Simulation summary

ThNi2(10-10)/Zr3AlN(001) by r2SCAN+rVV10 → work of separation W_sep 4.46 J m⁻², closest atomic contact across the interface 2.34 Å, work function of ThNi2 minus that of Zr3AlN 0.86 eV
Pm-3m CuAu3(111) on P-3m1 Co2AlSi2(01-11) by r2SCAN+rVV10 → work of separation W_sep 2.48 J m⁻², closest atomic contact across the interface 2.41 Å, work function of CuAu3 minus that of Co2AlSi2 0.45 eV
CuGaSe2(110)/ZnSiAs2(110) interface by r2SCAN+rVV10 (remark: not checked against measurements) → ΔEv (CuGaSe2 relative to ZnSiAs2) 0.09 eV, ΔEc (CuGaSe2 relative to ZnSiAs2) -0.67 eV
Pnma MgB4(101) on F-43m AlSb(110) by r2SCAN+rVV10 → work of separation W_sep 1.32 J m⁻², closest atomic contact across the interface 2.08 Å, interface dipole (ID) -1.60 eV
Na on top of GaN(0001) by r2SCAN with HSE06 band edges (remark: this method failed its lab check) → φBn 0.39 eV, φBp 2.76 eV
Ti(0001) on top of diamond-structured C(111) by r2SCAN+rVV10 (remark: this method failed its lab check) → work of separation W_sep 3.53 J m⁻², work of adhesion (limited to the metal's work of cohesion) 3.53 J m⁻², contact angle 62 °; vs experimental value: Ti on C (graphite): work of adhesion 2.92 J/m² (2073 K, liquid metal, contact angle)
MgGeN2(010)/AlGa3N4(010) [wurtzite (11-20)] by r2SCAN+rVV10 → work of separation W_sep 4.23 J m⁻², closest atomic contact across the interface 1.89 Å, interface dipole (ID) -0.65 eV
W5Si3(100)/K2SnCl6(100) by r2SCAN+rVV10 → closest atomic contact across the interface 2.49 Å, interface dipole (ID) 0.87 eV
Tl on Ga2AsP(110) by r2SCAN meta-GGA → specific interface energy γi 0.76 J m⁻²
WS2 on SnSe by HSE06 with r2SCAN's spin-orbit shift → calculated band gap Eg of SnSe 1.510 eV, calculated band gap Eg of WS2 2.044 eV
Zn0.125Cd0.875S0.6875Se0.3125/Zn0.5Cd0.5Se on InP(001) by HSE06 with spin–orbit coupling → ΔEc (Zn0.5Cd0.5Se relative to Zn0.125Cd0.875S0.6875Se0.3125) 0.194 eV, ΔEv (Zn0.125Cd0.875S0.6875Se0.3125 relative to Zn0.5Cd0.5Se) -0.316 eV, calculated band gap Eg of Zn0.125Cd0.875S0.6875Se0.3125 1.873 eV, calculated band gap Eg of Zn0.5Cd0.5Se 1.751 eV
ZrNBr/WS2 vdW heterojunction by HSE06 with r2SCAN's spin-orbit shift → calculated band gap Eg of WS2 2.044 eV, calculated band gap Eg of ZrNBr 2.579 eV
LaPb3(100)/SiO2(001) [I-42d] by r2SCAN+rVV10 → closest atomic contact across the interface 2.20 Å, interface dipole (ID) -2.84 eV
Ge2As2Te5(0001)/NiCl2(0001) by r2SCAN+rVV10 → work of separation W_sep 0.24 J m⁻², closest atomic contact across the interface 3.76 Å, interface dipole (ID) -0.83 eV
Au(111) on Al-ended Ti2AlN(0001) (211 MAX structure) by r2SCAN+rVV10 (remark: this method failed its lab check) → work of separation W_sep 3.47 J m⁻², work of adhesion (limited to the metal's work of cohesion) 2.45 J m⁻², contact angle 0 °
Im-3m Ta(110) on F-43m SiGe(110) by r2SCAN+rVV10 (remark: this method failed a lab check: work of separation) → work of separation W_sep 3.53 J m⁻²